Relaxed structures from a DFT study of an ordered monolayer of the sulfonic acid C6H6O3S (R-SO3H → RSO3* + H*, R = phenyl, H* on a surface anion) on bare tetragonal SrTiO3(001), SrO-ended

They can include metastable forms, forms that only their symmetry keeps from distorting, and reference structures, such as a clean host or a free molecule. Many lattices were held, and may come from another functional. Learned potentials proposed many of the starting structures, and made any amorphous part.

A slab (18 C, 18 H, 37 O, 3 S, 12 Sr and 8 Ti atoms), relaxed in rev-vdW-DF2 with the first 20 atoms held:
96
Lattice="5.5023 0 0 0 11.0046 0 0 0 36" pbc="T T F"
O 5.495 0.001 1
O 2.754 2.752 1
O 5.495 5.503 1
O 2.754 8.255 1
Sr 2.751 0.003 1.193
Sr 5.499 2.754 1.193
Sr 2.751 5.505 1.193
Sr 5.499 8.256 1.193
Ti 5.501 0.002 2.918
O 1.31 1.441 2.95
Ti 2.749 2.753 2.918
Ti 5.501 5.505 2.918
O 1.31 6.943 2.95
Ti 2.749 8.256 2.918
O 4.061 1.313 2.957
O 4.188 4.064 2.957
O 1.437 4.192 2.951
O 4.061 6.816 2.957
O 4.188 9.567 2.957
O 1.437 9.694 2.951
O 2.741 2.586 4.937
O 5.491 5.567 4.864
O 0.04 0.053 5.044
Sr 5.484 2.791 4.96
Sr 2.746 5.528 4.993
Sr 5.487 8.192 5
O 2.747 8.305 4.965
Sr 2.756 10.979 5.029
O 1.365 4.112 6.674
O 4.161 4.068 6.736
Ti 2.706 2.811 6.83
Ti 5.488 0.013 6.945
O 1.338 6.937 6.853
O 4.109 6.878 6.886
Ti 2.727 8.19 6.871
Ti 5.479 5.458 6.974
O 4.169 9.596 6.98
O 1.438 9.664 7.039
O 4.105 1.341 7.085
O 1.366 1.41 7.213
O 2.85 3.239 8.796
O 0.096 5.435 8.785
Sr 5.451 8.118 8.846
Sr 2.766 10.935 8.885
Sr 5.334 2.857 9.031
O 2.793 8.03 9.045
O 5.387 10.729 9.082
H 2.373 2.626 9.396
Sr 2.638 5.536 9.69
H 2.67 8.506 9.91
H 5.5 0.079 9.992
O 1.579 1.652 10.573
O 3.941 1.522 10.941
O 2.383 9.741 11.105
O 5.404 4.007 11.325
O 0.291 8.515 11.279
O 4.299 6.183 11.434
S 2.699 2.121 11.471
O 2.69 3.576 11.549
O 1.239 6.018 11.705
S 5.44 5.365 11.891
S 1.136 9.54 11.908
O 0.405 10.764 12.171
H 3.566 8.12 12.732
C 2.455 1.597 13.141
H 4.333 0.54 13.245
H 0.535 2.585 13.239
H 3.277 4.298 13.451
C 1.712 8.958 13.487
C 2.946 8.316 13.61
C 5.236 5.182 13.655
C 3.462 0.897 13.8
C 1.311 2.059 13.799
C 4.061 4.602 14.146
H 1.648 6.055 14.114
C 0.744 5.599 14.519
H 5.468 9.742 14.474
C 0.915 9.221 14.602
C 3.379 7.938 14.884
H 4.339 7.433 14.996
C 3.322 0.675 15.174
C 1.186 1.822 15.165
C 3.911 4.424 15.52
H 4.099 0.126 15.713
H 0.296 2.177 15.689
C 2.196 1.138 15.853
H 3.001 3.954 15.899
C 0.574 5.432 15.897
C 1.358 8.838 15.867
C 2.594 8.206 16.009
C 4.915 4.843 16.398
H 1.361 5.767 16.575
H 0.735 9.043 16.743
H 2.094 0.956 16.926
H 2.951 7.909 17
H 4.792 4.706 17.476

A slab (18 C, 18 H, 37 O, 3 S, 12 Sr and 8 Ti atoms), relaxed in rev-vdW-DF2 with the first 20 atoms held:
96
Lattice="5.5023 0 0 0 11.0046 0 0 0 36" pbc="T T F"
O 5.495 0.001 1
O 2.754 2.752 1
O 5.495 5.503 1
O 2.754 8.255 1
Sr 2.751 0.003 1.193
Sr 5.499 2.754 1.193
Sr 2.751 5.505 1.193
Sr 5.499 8.256 1.193
Ti 5.501 0.002 2.918
O 1.31 1.441 2.95
Ti 2.749 2.753 2.918
Ti 5.501 5.505 2.918
O 1.31 6.943 2.95
Ti 2.749 8.256 2.918
O 4.061 1.313 2.957
O 4.188 4.064 2.957
O 1.437 4.192 2.951
O 4.061 6.816 2.957
O 4.188 9.567 2.957
O 1.437 9.694 2.951
O 2.742 2.583 4.939
O 5.492 5.566 4.862
O 0.04 0.059 5.046
Sr 5.483 2.793 4.956
Sr 2.746 5.527 4.992
Sr 5.487 8.189 4.994
O 2.746 8.305 4.962
Sr 2.756 10.978 5.028
O 1.361 4.108 6.671
O 4.16 4.07 6.734
Ti 2.706 2.814 6.833
Ti 5.488 0.015 6.946
O 1.34 6.934 6.85
O 4.115 6.881 6.877
Ti 2.728 8.188 6.867
Ti 5.479 5.456 6.977
O 4.163 9.601 6.976
O 1.433 9.661 7.036
O 4.103 1.343 7.099
O 1.364 1.411 7.221
O 2.844 3.26 8.8
O 0.097 5.437 8.789
Sr 5.454 8.121 8.819
Sr 2.764 10.934 8.877
Sr 5.335 2.86 9.031
O 2.8 8.022 9.04
O 5.393 10.715 9.083
H 2.374 2.637 9.395
Sr 2.631 5.541 9.739
H 2.687 8.507 9.902
H 5.496 0.063 9.995
O 1.581 1.642 10.567
O 3.945 1.509 10.927
O 2.427 9.74 11.115
O 0.364 8.466 11.239
O 5.407 3.986 11.342
S 2.703 2.102 11.465
O 4.306 6.161 11.485
O 2.696 3.556 11.56
O 1.245 5.983 11.769
S 5.442 5.333 11.933
S 1.169 9.508 11.89
O 0.404 10.714 12.141
H 3.587 8.091 12.751
C 2.461 1.561 13.129
H 4.34 0.506 13.227
H 0.539 2.545 13.23
H 3.272 4.247 13.478
C 1.721 8.926 13.478
C 2.953 8.285 13.62
C 5.231 5.128 13.694
C 3.468 0.857 13.784
C 1.315 2.015 13.788
C 4.054 4.544 14.177
H 1.638 6.006 14.166
H 5.457 9.699 14.436
C 0.735 5.543 14.565
C 0.904 9.181 14.58
C 3.364 7.901 14.9
H 4.322 7.394 15.026
C 3.326 0.624 15.155
C 1.189 1.769 15.152
C 3.9 4.357 15.55
H 4.103 0.074 15.692
H 0.299 2.121 15.678
C 2.199 1.083 15.836
H 2.989 3.886 15.923
C 0.56 5.367 15.941
C 1.327 8.797 15.851
C 2.562 8.166 16.012
C 4.902 4.771 16.434
H 1.343 5.701 16.624
H 0.69 8.998 16.717
H 2.097 0.892 16.908
H 2.901 7.866 17.008
H 4.775 4.626 17.511

A slab (18 C, 18 H, 37 O, 3 S, 12 Sr and 8 Ti atoms), relaxed in rev-vdW-DF2 with the first 20 atoms held:
96
Lattice="5.5023 0 0 0 11.0046 0 0 0 36" pbc="T T F"
O 5.495 0.001 1
O 2.754 2.752 1
O 5.495 5.503 1
O 2.754 8.255 1
Sr 2.751 0.003 1.193
Sr 5.499 2.754 1.193
Sr 2.751 5.505 1.193
Sr 5.499 8.256 1.193
Ti 5.501 0.002 2.918
O 1.31 1.441 2.95
Ti 2.749 2.753 2.918
Ti 5.501 5.505 2.918
O 1.31 6.943 2.95
Ti 2.749 8.256 2.918
O 4.061 1.313 2.957
O 4.188 4.064 2.957
O 1.437 4.192 2.951
O 4.061 6.816 2.957
O 4.188 9.567 2.957
O 1.437 9.694 2.951
O 2.722 2.818 4.904
O 0.01 10.939 4.904
Sr 2.737 0.044 4.982
Sr 0.004 2.774 4.988
O 0.05 5.513 5.013
Sr 2.743 5.459 5.033
O 2.734 8.215 4.966
Sr 5.479 8.262 4.973
O 4.234 1.441 6.728
Ti 5.46 0.041 6.811
O 1.415 1.286 6.8
Ti 5.473 5.492 6.913
Ti 2.715 8.313 6.873
O 1.278 9.526 6.864
O 4.08 9.686 6.889
Ti 2.715 2.674 7.001
O 4.071 4.213 6.973
O 4.2 6.959 6.952
O 1.297 4.072 7.089
O 1.474 6.817 7.086
Sr 5.458 8.294 8.742
O 2.88 2.466 8.769
O 0.107 0.096 8.903
Sr 2.729 5.404 8.909
O 2.836 8.589 9.01
Sr 5.396 2.785 9.081
O 5.358 5.689 9.059
Sr 2.56 0.142 9.626
H 5.139 10.798 9.716
H 2.693 8.054 9.833
H 5.457 5.478 10.017
O 1.499 3.926 10.656
O 3.896 4.044 10.905
O 2.371 6.801 11.031
O 0.36 8.145 11.183
O 4.371 10.483 11.311
O 5.448 1.642 11.432
S 2.662 3.414 11.422
O 2.702 1.956 11.479
S 1.131 7.065 11.823
O 1.27 10.622 11.793
S 5.469 0.268 11.946
O 0.316 5.891 12.067
H 3.564 8.456 12.684
C 2.468 3.909 13.117
H 0.523 2.978 13.235
H 4.361 4.936 13.207
H 3.206 1.249 13.429
C 1.706 7.608 13.414
C 2.939 8.248 13.556
C 5.155 0.359 13.692
C 1.316 3.486 13.787
C 3.488 4.598 13.769
C 3.965 0.934 14.147
H 1.554 10.481 14.195
H 5.456 6.805 14.372
C 0.901 7.324 14.519
C 0.638 10.932 14.579
C 3.36 8.604 14.839
H 4.321 9.102 14.971
C 3.354 4.846 15.139
C 1.203 3.734 15.153
C 3.777 1.098 15.519
H 0.309 3.399 15.685
H 4.141 5.391 15.668
C 2.226 4.408 15.831
C 1.333 7.688 15.793
H 2.858 1.566 15.876
C 0.428 0.083 15.952
C 2.567 8.319 15.954
C 4.757 0.674 16.421
H 0.705 7.465 16.66
H 1.194 10.744 16.65
H 2.132 4.606 16.902
H 2.917 8.6 16.952
H 4.605 0.809 17.496

A slab (6 C, 6 H, 17 O, 1 S, 6 Sr and 4 Ti atoms), relaxed in rev-vdW-DF2 with the first 10 atoms held:
40
Lattice="5.5023 0 0 0 5.5023 0 0 0 36" pbc="T T F"
O 5.495 0.001 1
O 2.754 2.752 1
Sr 2.751 0.003 1.193
Sr 5.499 2.754 1.193
Ti 5.501 0.002 2.918
O 1.31 1.441 2.95
Ti 2.749 2.753 2.918
O 4.061 1.313 2.957
O 4.188 4.064 2.957
O 1.437 4.192 2.951
O 2.779 2.775 4.93
Sr 0.009 2.747 4.983
Sr 2.771 5.495 4.977
O 5.438 5.494 4.963
Ti 0.039 0.027 6.837
O 1.527 1.175 6.85
O 1.166 3.977 6.909
O 4.315 1.535 7.019
Ti 2.77 2.792 7.008
O 3.974 4.328 7.069
O 2.558 2.67 8.783
Sr 2.811 0.122 8.949
Sr 0.059 2.801 8.983
O 0.263 0.139 9.15
H 5.4 5.449 10.038
O 3.941 4.05 10.755
O 3.723 1.637 11.077
O 1.736 3.119 11.391
S 3.193 2.963 11.464
H 5.262 1.783 13.103
C 3.637 3.203 13.172
H 2.082 4.671 13.474
C 4.728 2.517 13.71
C 2.937 4.156 13.917
C 5.126 2.797 15.018
C 3.346 4.43 15.222
H 0.482 2.273 15.445
C 4.44 3.755 15.771
H 2.81 5.18 15.81
H 4.764 3.978 16.79

A slab (6 C, 6 H, 17 O, 1 S, 6 Sr and 4 Ti atoms), relaxed in rev-vdW-DF2 with the first 10 atoms held:
40
Lattice="5.5023 0 0 0 5.5023 0 0 0 36" pbc="T T F"
O 5.495 0.001 1
O 2.754 2.752 1
Sr 2.751 0.003 1.193
Sr 5.499 2.754 1.193
Ti 5.501 0.002 2.918
O 1.31 1.441 2.95
Ti 2.749 2.753 2.918
O 4.061 1.313 2.957
O 4.188 4.064 2.957
O 1.437 4.192 2.951
O 5.474 5.48 4.93
Sr 5.497 2.738 4.981
O 2.775 2.808 4.962
Sr 2.749 5.483 4.979
Ti 2.713 2.724 6.833
O 1.572 1.233 6.852
O 4.271 1.582 6.941
O 1.215 3.938 6.975
Ti 5.458 5.486 7.006
O 3.925 4.28 7.08
O 0.123 0.154 8.779
Sr 5.438 2.7 8.961
Sr 2.634 5.472 8.977
O 2.541 2.555 9.164
H 2.835 2.831 10.056
O 4.267 4.304 10.767
O 4.845 1.158 11.215
O 1.112 4.908 11.238
S 5.195 5.248 11.459
H 3.234 3.653 12.882
C 4.904 4.98 13.197
C 3.867 4.148 13.62
H 1.037 0.777 13.762
C 0.227 0.135 14.116
C 3.655 3.97 14.989
H 2.844 3.321 15.328
C 0.004 5.453 15.479
C 4.471 4.62 15.916
H 0.645 0.459 16.204
H 4.302 4.478 16.987

A slab (6 C, 6 H, 17 O, 1 S, 6 Sr and 4 Ti atoms), relaxed in rev-vdW-DF2 with the first 10 atoms held:
40
Lattice="5.5023 0 0 0 5.5023 0 0 0 36" pbc="T T F"
O 5.495 0.001 1
O 2.754 2.752 1
Sr 2.751 0.003 1.193
Sr 5.499 2.754 1.193
Ti 5.501 0.002 2.918
O 1.31 1.441 2.95
Ti 2.749 2.753 2.918
O 4.061 1.313 2.957
O 4.188 4.064 2.957
O 1.437 4.192 2.951
O 2.723 2.784 4.93
Sr 2.75 0.005 4.972
Sr 0.002 2.757 4.979
O 0.024 5.458 4.955
Ti 5.493 0.007 6.836
O 1.421 1.296 6.911
O 4.206 1.428 6.861
Ti 2.744 2.756 7.015
O 1.277 4.075 7.034
O 4.065 4.212 6.951
Sr 2.754 0.039 8.819
O 2.81 2.657 8.84
Sr 5.474 2.719 8.878
O 5.393 0.212 9.038
H 0.064 5.225 9.886
O 0.451 3.903 11.008
O 2.564 5.084 11.192
S 1.601 4.221 11.927
H 4.68 0.352 12.06
O 2.195 3.053 12.533
C 5.277 0.515 12.959
C 0.935 5.276 13.19
H 3.958 2.033 13.721
C 4.859 1.445 13.913
C 1.673 5.429 14.367
H 2.577 4.837 14.525
C 0.095 1.618 15.085
C 1.243 0.853 15.315
H 5.28 2.359 15.822
H 1.82 0.99 16.234

A slab (12 C, 12 H, 48 O, 2 S, 18 Sr and 12 Ti atoms), relaxed in rev-vdW-DF2 with the first 30 atoms held:
104
Lattice="-5.5023 11.0046 0 -5.5023 -5.5023 0 0 0 36" pbc="T T F"
O -5.509 0.001 1
O -0.007 0.001 1
O -8.251 2.752 1
O -2.748 2.752 1
O -5.509 5.503 1
O -8.251 8.255 1
Sr -5.506 -2.748 1.193
Sr -8.254 0.002 1.193
Sr -2.751 0.002 1.193
Sr -5.506 2.754 1.193
Sr -8.254 5.505 1.193
Sr -5.506 8.256 1.193
O -4.192 -4.062 2.95
Ti -2.753 -2.749 2.918
Ti -5.504 0.002 2.918
Ti -0.002 0.002 2.918
O -4.192 1.441 2.95
Ti -8.255 2.753 2.918
Ti -2.753 2.753 2.918
Ti -5.504 5.505 2.918
O -4.192 6.943 2.95
O -6.817 -1.438 2.957
O -4.065 -1.311 2.951
O -6.943 1.313 2.957
O -1.441 1.313 2.957
O -6.817 4.064 2.957
O -9.568 4.192 2.951
O -4.065 4.192 2.951
O -6.943 6.816 2.957
O -6.817 9.567 2.957
O -5.493 -0.001 4.898
O -2.754 2.749 4.915
O -5.5 5.504 4.934
O -8.241 8.258 4.935
Sr -5.513 -2.701 4.96
Sr -2.787 -0.005 4.967
O -8.363 2.828 4.992
Sr -5.439 2.76 4.957
O -10.958 5.411 5.001
Sr -2.77 5.455 4.968
Sr -8.192 5.564 4.963
Sr -5.557 8.202 4.972
O -6.777 1.534 6.846
Ti -5.506 -5.49 6.872
O -4.261 -1.516 6.894
O -7.014 -1.247 6.878
Ti -5.518 0.019 6.918
O -3.985 1.248 6.889
O -1.209 1.5 6.897
Ti -8.26 2.756 6.858
O -4.248 4 6.91
O -7.031 4.245 6.946
O -9.503 6.718 6.934
O -6.774 6.983 6.91
Ti -2.779 -2.734 6.998
O -1.486 -1.242 7.013
Ti -2.729 2.739 6.982
Ti -5.482 5.477 7.005
O -4.012 6.782 6.973
O -9.743 4.025 7.266
O -5.512 0.014 8.748
Sr -5.448 2.692 8.848
Sr -8.186 5.571 8.773
Sr -5.616 8.133 8.844
Sr -5.518 -2.612 8.914
Sr -8.191 -0.062 8.875
Sr -2.859 0.032 8.9
O -2.729 2.737 8.862
O -5.538 5.492 8.891
O -8.285 8.209 8.889
O -7.99 2.488 9.048
O -0.241 0.317 9.082
H -8.393 2.944 9.819
H -10.776 5.36 9.808
O -9.415 4.215 10.655
O -6.971 -0.245 11.142
O -5.28 1.571 11.133
O -4.557 -0.781 11.249
O -5.707 8.295 11.437
S -5.625 0.197 11.564
H -1.978 -0.95 11.788
S -4.678 9.25 11.885
C -1.378 -0.099 12.125
H -3.017 1.319 12.122
C -1.956 1.16 12.325
C -5.514 10.743 12.367
C -4.727 -4.709 12.839
C -1.175 2.227 12.776
H -1.628 3.211 12.913
O -9.304 3.312 12.945
C -5.317 -3.465 13.046
H -9.164 6.142 13.027
H -7.662 1.299 13.242
C -5.729 0.319 13.338
H -4.712 -2.633 13.406
H -3.801 -0.584 13.698
C -6.859 0.936 13.886
C -4.681 -0.123 14.148
C -6.938 1.095 15.269
C -4.775 0.036 15.532
H -7.815 1.579 15.702
C -5.901 0.643 16.091
H -3.961 -0.312 16.172
H -5.972 0.768 17.174

A slab (12 C, 12 H, 48 O, 2 S, 18 Sr and 12 Ti atoms), relaxed in rev-vdW-DF2 with the first 30 atoms held:
104
Lattice="-5.5023 11.0046 0 -5.5023 -5.5023 0 0 0 36" pbc="T T F"
O -5.509 0.001 1
O -0.007 0.001 1
O -8.251 2.752 1
O -2.748 2.752 1
O -5.509 5.503 1
O -8.251 8.255 1
Sr -5.506 -2.748 1.193
Sr -8.254 0.002 1.193
Sr -2.751 0.002 1.193
Sr -5.506 2.754 1.193
Sr -8.254 5.505 1.193
Sr -5.506 8.256 1.193
O -4.192 -4.062 2.95
Ti -2.753 -2.749 2.918
Ti -5.504 0.002 2.918
Ti -0.002 0.002 2.918
O -4.192 1.441 2.95
Ti -8.255 2.753 2.918
Ti -2.753 2.753 2.918
Ti -5.504 5.505 2.918
O -4.192 6.943 2.95
O -6.817 -1.438 2.957
O -4.065 -1.311 2.951
O -6.943 1.313 2.957
O -1.441 1.313 2.957
O -6.817 4.064 2.957
O -9.568 4.192 2.951
O -4.065 4.192 2.951
O -6.943 6.816 2.957
O -6.817 9.567 2.957
Sr -5.468 -2.796 4.944
O -2.751 -2.739 4.94
O -0.007 0.005 4.907
O -8.198 2.739 4.933
O -2.778 2.817 4.938
Sr -8.247 0.002 4.956
O -5.584 -0.021 4.978
Sr -2.68 0.003 4.965
Sr -5.494 2.751 4.99
Sr -8.301 5.5 4.967
O -5.519 5.451 4.973
Sr -5.526 8.309 4.96
Ti -5.486 0.008 6.837
O -1.204 1.537 6.837
O -9.789 4.002 6.827
Ti -5.491 5.53 6.832
O -1.525 -1.219 6.94
O -4.005 1.19 6.852
O -9.465 6.731 6.908
O -3.986 6.692 6.87
Ti -5.487 -5.479 6.968
Ti -2.751 -2.743 7.018
O -4.311 -1.523 6.959
Ti -8.247 2.779 6.981
Ti -2.742 2.773 6.989
O -7.011 4.305 7.032
O -6.705 7.029 6.957
O -7.024 -1.193 7.105
O -6.704 1.514 7.067
O -4.308 3.998 7.055
Sr -5.555 -2.764 8.819
Sr -2.689 0.022 8.841
O -2.767 2.492 8.782
O -8.5 2.762 8.778
Sr -5.488 8.36 8.835
O -5.482 -5.469 8.881
O -2.768 -2.76 8.905
Sr -8.288 0.15 8.915
Sr -8.265 5.507 8.855
Sr -5.393 2.715 8.96
O -5.21 0.069 9.145
O -5.47 5.812 9.134
H -5.666 -0.078 9.998
H -5.527 5.357 9.998
O -6.883 -1.65 10.828
O -7.137 4.102 10.836
O -7.057 1.654 10.883
O -3.825 4.028 10.851
S -7.676 2.867 11.484
S -2.641 3.373 11.472
O -2.731 1.92 11.592
O -9.133 2.836 11.584
H -5.347 1.652 12.717
H -3.91 5.673 12.714
C -7.036 2.932 13.148
C -2.572 4.028 13.129
C -5.858 2.255 13.469
C -3.286 5.18 13.461
H -6.727 -3.028 13.786
H -8.631 4.22 13.822
C -1.764 3.381 14.068
C -7.705 3.71 14.096
C -5.345 2.362 14.763
C -3.186 5.69 14.757
H -4.419 1.843 15.017
H -3.735 6.596 15.021
C -7.173 -1.602 15.359
C -7.183 3.81 15.385
C -7.882 -0.447 15.703
C -6.002 3.139 15.718
H -6.542 -2.1 16.098
H -7.7 4.417 16.133
H -7.8 -0.037 16.712
H -5.59 3.227 16.726

A slab (12 C, 12 H, 48 O, 2 S, 18 Sr and 12 Ti atoms), relaxed in rev-vdW-DF2 with the first 30 atoms held:
104
Lattice="-5.5023 11.0046 0 -5.5023 -5.5023 0 0 0 36" pbc="T T F"
O -5.509 0.001 1
O -0.007 0.001 1
O -8.251 2.752 1
O -2.748 2.752 1
O -5.509 5.503 1
O -8.251 8.255 1
Sr -5.506 -2.748 1.193
Sr -8.254 0.002 1.193
Sr -2.751 0.002 1.193
Sr -5.506 2.754 1.193
Sr -8.254 5.505 1.193
Sr -5.506 8.256 1.193
O -4.192 -4.062 2.95
Ti -2.753 -2.749 2.918
Ti -5.504 0.002 2.918
Ti -0.002 0.002 2.918
O -4.192 1.441 2.95
Ti -8.255 2.753 2.918
Ti -2.753 2.753 2.918
Ti -5.504 5.505 2.918
O -4.192 6.943 2.95
O -6.817 -1.438 2.957
O -4.065 -1.311 2.951
O -6.943 1.313 2.957
O -1.441 1.313 2.957
O -6.817 4.064 2.957
O -9.568 4.192 2.951
O -4.065 4.192 2.951
O -6.943 6.816 2.957
O -6.817 9.567 2.957
Sr -5.471 -2.794 4.942
O -2.753 -2.738 4.938
O -0.008 0.006 4.905
O -8.195 2.74 4.934
O -2.775 2.818 4.941
Sr -8.248 0.001 4.958
O -5.589 -0.022 4.981
Sr -2.681 0.004 4.963
Sr -5.493 2.751 4.992
O -5.519 5.445 4.974
Sr -8.298 5.496 4.966
Sr -5.523 8.308 4.959
Ti -5.487 0.009 6.841
O -4.006 1.192 6.849
O -1.204 1.536 6.835
O -9.786 4.006 6.822
Ti -5.49 5.53 6.836
O -1.522 -1.223 6.933
O -9.466 6.731 6.902
O -3.988 6.695 6.865
O -6.708 7.026 6.947
Ti -5.488 -5.479 6.961
Ti -2.756 -2.747 7.01
O -4.31 -1.523 6.958
Ti -8.246 2.781 6.985
Ti -2.741 2.772 6.996
O -7.009 4.303 7.04
O -7.021 -1.195 7.117
O -6.706 1.514 7.075
O -4.303 3.997 7.06
Sr -5.56 -2.765 8.82
Sr -2.687 0.006 8.824
O -2.759 2.475 8.789
O -8.518 2.766 8.782
Sr -5.501 8.363 8.818
O -5.482 -5.47 8.876
O -2.766 -2.763 8.899
Sr -8.288 0.167 8.918
Sr -8.272 5.504 8.854
Sr -5.376 2.712 8.965
O -5.197 0.078 9.139
O -5.46 5.823 9.12
H -5.669 -0.089 9.98
H -5.541 5.353 9.974
O -6.873 -1.583 10.806
O -7.086 4.115 10.809
O -3.817 4.054 10.837
O -7.036 1.667 10.876
S -7.612 2.892 11.495
S -2.619 3.458 11.49
O -2.677 2.015 11.691
O -9.062 2.889 11.655
H -5.28 1.601 12.635
H -4.045 5.712 12.633
C -6.888 2.961 13.123
C -2.555 4.221 13.101
C -5.726 2.24 13.399
C -3.358 5.326 13.386
H -6.554 -2.663 13.808
H -8.39 4.331 13.849
C -7.166 -1.791 14.05
C -7.474 3.787 14.086
C -3.265 5.928 14.642
C -5.139 2.354 14.66
H -4.221 1.802 14.875
H -3.883 6.8 14.865
C -7.08 -1.18 15.3
C -6.879 3.891 15.343
C -7.879 -0.07 15.596
C -5.712 3.177 15.629
H -6.382 -1.568 16.045
H -7.328 4.536 16.102
H -7.8 0.414 16.572
H -5.242 3.27 16.612

A slab (12 C, 12 H, 48 O, 2 S, 18 Sr and 12 Ti atoms), relaxed in rev-vdW-DF2 with the first 30 atoms held:
104
Lattice="-5.5023 11.0046 0 -5.5023 -5.5023 0 0 0 36" pbc="T T F"
O -5.509 0.001 1
O -0.007 0.001 1
O -8.251 2.752 1
O -2.748 2.752 1
O -5.509 5.503 1
O -8.251 8.255 1
Sr -5.506 -2.748 1.193
Sr -8.254 0.002 1.193
Sr -2.751 0.002 1.193
Sr -5.506 2.754 1.193
Sr -8.254 5.505 1.193
Sr -5.506 8.256 1.193
O -4.192 -4.062 2.95
Ti -2.753 -2.749 2.918
Ti -5.504 0.002 2.918
Ti -0.002 0.002 2.918
O -4.192 1.441 2.95
Ti -8.255 2.753 2.918
Ti -2.753 2.753 2.918
Ti -5.504 5.505 2.918
O -4.192 6.943 2.95
O -6.817 -1.438 2.957
O -4.065 -1.311 2.951
O -6.943 1.313 2.957
O -1.441 1.313 2.957
O -6.817 4.064 2.957
O -9.568 4.192 2.951
O -4.065 4.192 2.951
O -6.943 6.816 2.957
O -6.817 9.567 2.957
O -5.512 -5.453 4.93
O -5.443 -0.018 4.93
O -8.262 2.742 4.919
O -5.486 5.519 4.949
Sr -5.507 -2.739 4.976
Sr -2.754 0.014 4.959
Sr -8.258 0.076 4.969
O -2.789 2.69 4.972
Sr -5.555 2.795 4.958
Sr -8.253 5.452 4.971
O -8.285 8.218 4.97
Sr -5.448 8.231 4.971
Ti -2.742 2.775 6.827
Ti -8.23 8.264 6.821
O -7.085 -1.231 6.856
O -1.584 -1.224 6.884
O -6.711 1.546 6.872
O -9.774 3.964 6.87
O -7.027 4.292 6.905
Ti -5.492 -5.487 6.973
O -4.275 -1.586 7.002
Ti -5.476 0 6.978
O -1.226 1.576 7.009
Ti -8.236 2.766 6.986
O -4.284 3.933 6.981
Ti -5.48 5.515 7.047
O -9.438 6.732 7.037
O -3.957 6.715 6.972
O -6.721 7.065 7.005
O -3.931 1.221 7.086
O -5.673 -0.079 8.771
Sr -5.529 2.722 8.818
Sr -8.225 5.479 8.844
O -5.562 10.846 8.772
Sr -8.17 0.058 8.895
O -8.214 2.791 8.891
O -5.525 5.466 8.927
Sr -5.414 8.33 8.9
Sr -5.496 -2.714 8.961
Sr -2.668 -0.017 8.95
O -2.616 2.989 9.174
O -8.023 8.363 9.19
H -2.881 -2.811 10.084
H -2.836 2.615 10.051
O -4.49 1.372 10.819
O -9.642 6.494 10.846
O -4.52 -1.066 11.069
O -1.08 0.967 11.066
O -6.639 0.227 11.335
O -5.299 9.85 11.341
S -5.312 -5.196 11.47
S -5.177 0.209 11.46
H -2.718 0.753 12.838
H -4.831 -2.728 12.85
C -5.134 -4.844 13.21
C -4.826 0.407 13.198
C -4.905 -3.52 13.6
C -3.508 0.665 13.588
H -6.875 0.115 13.794
H -5.384 9.609 13.806
C -5.856 0.311 14.133
C -10.712 5.129 14.145
C -3.224 0.833 14.944
C -4.747 -3.233 14.956
H -4.561 -2.203 15.269
H -2.199 1.041 15.257
C -5.56 0.481 15.487
C -10.553 5.43 15.5
C -4.818 -4.259 15.904
C -4.249 0.742 15.892
H -6.361 0.414 16.227
H -5.105 10.13 16.24
H -4.686 -4.028 16.964
H -4.023 0.882 16.952
